{"compound": "ZrO2", "space_group": "Pca21", "system": "Ni on Zr's site", "method": "HSE06", "closest nickel–oxygen distance, charge state +2 [Å]": 1.80, "displacement of Ni from the lattice site in charge state +2 [Å]": 0.57, "closest nickel–oxygen distance, charge state -1 [Å]": 1.92, "displacement of Ni from the lattice site in charge state -1 [Å]": 0.36, "closest nickel–oxygen distance, charge state -2 [Å]": 2.02, "displacement of Ni from the lattice site in charge state -2 [Å]": 0.31}